## Q³ α-cristobalite SiO$_2$(101) surface (4.9 SiOH nm⁻²), band of the Si-O stretch of OH bonded to Si (the lower in wavenumber of 2 such; one mode per cell) at the reacting site after the step Mg-O-H* + Hf(NMe2)4 → Mg-O-Hf(NMe2)3* + HNMe2 (earlier: MgCp2 binds at O-H and loses Cp as CpH, then H2O replaces the grafted group's Cp with OH, releasing CpH), A$_{cell}$ = 1.6 nm²
rev-vdW-DF2 results
remark: such values missed their lab check in r2SCAN+rVV10; the product may have lower forms
wave number (harmonic): 885 cm^-1

## fluorite CaF$_2$, defect pair of a hydrogen interstitial defect and a hydrogen interstitial defect, charge 0, D3d symmetry, local vibrational mode: the 2nd highest of 3, mainly a rattling of the whole H2 molecule, 2-fold degenerate
RPBE at r²SCAN's lattice results
wave number within the harmonic approximation: 732 cm^-1

## rutile SnO2 in P42/mnm, N on O's site next to interstitial H, charge 0, Cs symmetry, local vibrational mode: the 2nd highest of 4, a bend or wag of H across its bond to N
PBEsol at r²SCAN's lattice results
wave number within the harmonic approximation: 1183 cm^-1

## bare Ru(0001), band of the skeletal bend at C bonded to O, two Ru and W (mixed with the skeletal bend at C bonded to O and W; skeletal bend at W bonded to five C and four Ru; the highest in wavenumber of 3 such; one mode per cell) at the reacting site after the step W(CO)6 → W(CO)5* + CO*, 1.0 nm² cell
r²SCAN+rVV10 results
remark: such values missed their lab check in r2SCAN+rVV10; the product may have lower forms
wave number (harmonic): 528 cm^-1

## aminated monoclinic HfO$_2$(001) with 3.8 bridging NH$_2$ and 3.8 bridging OH per nm², band of the symmetric Si-C stretch of CH3 bonded to Si (one mode per cell) at the reacting site after the step N-H* + SiMe3(NMe2) → N-SiMe3* + HNMe2, A$_{cell}$ = 1.1 nm²
r²SCAN+rVV10 results
remark: such values missed their lab check in r2SCAN+rVV10; the product may have lower forms
wave number (harmonic): 619 cm^-1
ω$_{harm}$ (D in place of H): 547 cm^-1

## adsorbate-free Co(0001), band of the C-N stretch of NH bonded to C and two Co (one mode per cell) at the reacting site after the step aniline → NHPh* + H* (aniline dissociates at a bond to H), A$_{cell}$ = 0.8 nm²
rev-vdW-DF2 results
remark: such values missed their lab check in r2SCAN+rVV10; the product may have lower forms
wave number (harmonic): 1188 cm^-1

## a-InGaZnO$_4$ terminated by OH at an areal density of 6.9 nm⁻², band of the Ga-O stretch of OH bonded to Ga (one mode per cell) at the reacting site after the step O-H* + SiMe3(NMe2) → O-SiMe3* + HNMe2, A$_{cell}$ = 1.2 nm²
PBEsol results
remark: such values missed their lab check in r2SCAN+rVV10; one small patch, and a learned potential made the glass; the product may have lower forms
wave number (harmonic): 593 cm^-1

## A-La$_2$O$_3$, defect pair of a nitrogen substitutional on oxygen and an oxygen monovacancy, charge 0, at a 4-fold site of O and a 6-fold site of O, Cs symmetry, local vibrational mode: the only one
PBEsol at r²SCAN's lattice results
remark: its lab check passed, but had no case like this; may lie within the host's longitudinal optical band
wave number within the harmonic approximation: 541 cm^-1

## bare Mo(110), band of the symmetric stretch of H bonded to Mo and Si (mixed with the antisymmetric stretch of H bonded to Mo and Si; one mode per cell) at the reacting site before the step SiH2* → SiH* + H* (earlier: SiH4 dissociates at its bond to H, then the fragment gives H to the face), 1.1 nm² cell
PBEsol results
remark: such values missed their lab check in r2SCAN+rVV10
wave number (harmonic): 1560 cm^-1

## OH-terminated α-Al$_2$O$_3$(0001) with 15.3 bridging OH nm⁻², band of the O-H stretch of hydrogen-bonded OH bonded to two Al (the 3rd highest in wavenumber of 4 such; one mode per cell) at the reacting site after the step O-H* + (O)2HfCl2* → (O)3HfCl* + HCl (earlier: HfCl4 binds at O-H and loses Cl as HCl, then the grafted group loses Cl as HCl to another O-H), A$_{cell}$ = 1.4 nm²
rev-vdW-DF2 results
remark: such values missed their lab check in r2SCAN+rVV10; the product may have lower forms
wave number (harmonic): 3574 cm^-1

## Si (001) (2×1 phase, H-capped elsewhere), band of the bend of CH bonded to C and Si (the higher in wavenumber of 2 such; one mode per cell) at the reacting site after the step C2H2(g) → C2H2* (at the two atoms of one dimer (bare Si and bare Si)), A$_{cell}$ = 2.4 nm²
rev-vdW-DF2 results
remark: the product may have lower forms
wave number (harmonic): 1210 cm^-1

## zincblende AlAs in F$\bar{4}$3m, defect pair of an oxygen substitutional on arsenic and a hydrogen interstitial defect, charge +2, Cs symmetry, local vibrational mode: the 3rd highest of 7, a bend or wag of H across its bond to O
r²SCAN results
wave number within the harmonic approximation: 573 cm^-1
harmonic wavenumber for a supercell of 64 lattice sites with single-k-point sampling: 565 cm^-1
¹⁸O-labelled mode wavenumber in the harmonic approximation (label replacing the ¹⁶O of the defect): 568 cm^-1

## adsorbate-free Cu(100), band of the C-H stretch of CH3 bonded to N (2 modes per cell) at the reacting site after the step SiMe3(NMe2) → SiMe3* + NMe2*, A$_{cell}$ = 1.0 nm²
r²SCAN+rVV10 results
remark: such values missed their lab check in r2SCAN+rVV10; the product may have lower forms
intensity-weighted ⟨ν̃_harm⟩: 2967 cm^-1
anharmonicity-corrected wavenumber (Morse model): 2815 cm^-1
ω$_{harm}$ (D in place of H): 2190 cm^-1

## cubic Y$_2$O$_3$ in Ia$\bar{3}$, defect pair of an aluminum substitutional on yttrium and a fluorine substitutional on oxygen, charge +1, C1 symmetry, local vibrational mode: the only one, mainly a stretch of O-Al
r²SCAN results
remark: its lab check passed, but had no case like this; may lie within the host's longitudinal optical band
wave number within the harmonic approximation: 654 cm^-1
harmonic wavenumber after ¹⁶O → ¹⁸O isotopic substitution of one oxygen atom 1.82 Å from the defect's aluminum: 642 cm^-1

## MgO in Fm$\bar{3}$m, defect pair of a boron substitutional on magnesium and a gallium substitutional on magnesium, charge +2, Cs symmetry, local vibrational mode: the highest of 4
RPBE at r²SCAN's lattice results
remark: its lab check passed, but had no case like this
wave number within the harmonic approximation: 1127 cm^-1

## wurtzite GaN, defect pair of an indium substitutional on gallium and a silicon substitutional on gallium, charge +1, C1 symmetry, local vibrational mode: the 2nd highest of 7, mainly a stretch of N-Si
r²SCAN results
wave number within the harmonic approximation: 791 cm^-1
harmonic frequency with the defect's ²⁸Si replaced by ³⁰Si: 785 cm^-1
harmonic vibrational frequency with one ¹⁴N atom 1.77 Å from the defect's Si replaced by ¹⁵N: 778 cm^-1

## zincblende GaP, defect pair of a nitrogen substitutional on phosphorus and a hydrogen interstitial defect, charge +1, C3v symmetry, local vibrational mode: the highest of 4, mainly a stretch of N-H
r²SCAN results
wave number within the harmonic approximation: 3327 cm^-1
harmonic wavenumber for a supercell of 64 lattice sites with single-k-point sampling: 3350 cm^-1
harmonic vibrational frequency of the deuterated defect (H → D): 2429 cm^-1
harmonic vibrational frequency with the defect's ¹⁴N replaced by ¹⁵N: 3320 cm^-1

## diamond (C), defect pair of substitutional aluminum and the carbon self-interstitial, charge -2, Cs symmetry, local vibrational mode: the 2nd highest of 5 found about its light atoms
HSE06 at r²SCAN's lattice results
remark: the defect has a further local mode, which wasn't calculated
wave number within the harmonic approximation: 1629 cm^-1

## zinc-blende GaSb in F-43m, O on Sb's site, charge +1, C3v symmetry, local vibrational mode: the 2nd highest of 3
PBEsol at r²SCAN's lattice results
harmonic wavenumber for a supercell of 64 lattice sites with single-k-point sampling: 252 cm^-1

## fully H-covered Ge(111) surface (one terminal H per first-layer Ge), band of the Ge-Si stretch of Si bonded to three C and Ge (mixed with the skeletal bend at Si bonded to three C and Ge; one mode per cell) at the reacting site after the step Ge-H* + SiMe3(NMe2) → Ge-SiMe3* + HNMe2, A$_{cell}$ = 1.2 nm²
rev-vdW-DF2 results
remark: the product may have lower forms
wave number (harmonic): 318 cm^-1

## alpha-quartz GeO2 in P3121, N on O's site next to P on Ge's site, charge 0, C1 symmetry, local vibrational mode: the 2nd highest of 7
r²SCAN results
remark: its lab check passed, but had no case like this; may lie within the host's longitudinal optical band
wave number within the harmonic approximation: 1011 cm^-1
harmonic vibrational frequency with the defect's ¹⁴N replaced by ¹⁵N: 1010 cm^-1

## adsorbate-free Ta(110), band of the symmetric Ta-C stretch of CH bonded to two C and two Ta (mixed with the skeletal bend at CH bonded to two C and two Ta; the higher in wavenumber of 2 such; one mode per cell) at the reacting site after the step RuCp2 → Ru(C5H5)* + C5H5*, A$_{cell}$ = 1.2 nm²
rev-vdW-DF2 results
remark: such values missed their lab check in r2SCAN+rVV10; the product may have lower forms
wave number (harmonic): 391 cm^-1

## bare GaAs(110), band of the antisymmetric deformation of CH3 bonded to N (3 modes per cell) at the reacting site after the step SiMe3(NMe2) → SiMe3* + NMe2*, A$_{cell}$ = 1.4 nm²
r²SCAN+rVV10 results
remark: the product may have lower forms
intensity-weighted ⟨ν̃_harm⟩: 1492 cm^-1
ω$_{harm}$ (D in place of H): 1071 cm^-1

## bixbyite In$_2$O$_3$ in Ia$\bar{3}$, defect pair of a silicon substitutional on indium and a silicon substitutional on indium, charge +2, C1 symmetry, local vibrational mode: the 3rd highest of 8 found about its light atoms
HSE06 at r²SCAN's lattice results
remark: its lab check passed, but had no case like this; further local modes may be missing
wave number within the harmonic approximation: 806 cm^-1